When MgMn6Sn6 in P6/mmm (no spin) is calculated with DFT (PBEsol) (remark: doubtful), the DOS within ~0.4 eV of EF is 1.654 states/eV per atom.

When rhombohedral AlBiFe2O6 in R3 (+1.5% strain along [0001], no Poisson relaxation) is calculated with SCAN, the me* is 1.77 m_e.